At the r2SCAN molecular dynamics level, the recoil ejection of SiBr3 from the surface of initially bare Si(100), with buckled dimers (p(2×2)), then modified (added Br: 8.5 per nm²) (kick along the outward normal to the group SiBr3 as a whole, which has 1 Si-Si bond to the surface and whose Si lies 1.48 Å below the highest atom, 1.18 nm² cell at 0 K, one trajectory after a recoil of 2.623 eV) (remark: may be off, as the trajectory didn't conserve energy well) shows a ΔPE at 39.58 fs of 0.36 eV, a ΔPE at 83.3 fs of 1.05 eV, a ΔPE at 146.89 fs of 1.78 eV, a ΔPE at 293.96 fs of 1.98 eV and a ΔPE at 484.74 fs of 2.13 eV.
At the r2SCAN molecular dynamics level, one impact of a neutral 25 eV Ar atom on (0001) surface of α-quartz SiO2 with 9.7 geminal silanols per nm², after 9.7 OH/nm² have been substituted by Cl (θ = 0° from the surface normal, impact parameter b = 1.93 Å (Cl, height 0.7 Å) and 0.54 Å (O, depth 1.4 Å), T_slab = 0 K, depth = 0 at the topmost host atom, negative above) (remark: the total energy wasn't well conserved; one trajectory, not a mean) shows a ΔPE at 39.6 fs of 10.77 eV, a ΔPE at 116.7 fs of 12.66 eV, a ΔPE at 228.9 fs of 10.41 eV, a ΔPE at 354.8 fs of 9.36 eV and a ΔPE at 518.5 fs of 6.27 eV.
According to r2SCAN molecular dynamics, the recoil ejection of HfF from the surface of initially bare amorphous HfO2, then modified (O replaced by 2 F: 0.8 per nm²) (kick along the outward normal to the group HfF as a whole with ligands that it shared with its neighbours, which has 5 Hf-O and 1 F-Hf bonds to the surface and whose Hf lies 1.08 Å below the highest atom, 1.19 nm² cell at 0 K, one trajectory after a recoil of 20.49 eV) (remark: a learned potential made the glass) has a ΔPE at 108.02 fs of 11.06 eV, a ΔPE at 136.25 fs of 13.33 eV, a ΔPE at 163.72 fs of 13.56 eV, a ΔPE at 194.13 fs of 15.14 eV and a ΔPE at 233.54 fs of 14.74 eV.